Tb3Ni7B2 (P63/mmc): theory against experiment

### Lattice constant c
| source | value | notes |
|---|---|---|
| DFT (PBE) | 14.29 Å | calculated |
| expt. | 14.335 Å | 298 K |
| expt. | 14.31 Å | 298 K |

### Lattice constant a
| source | value | notes |
|---|---|---|
| DFT (PBE) | 5.082 Å | calculated |
| expt. | 5.097 Å | 298 K |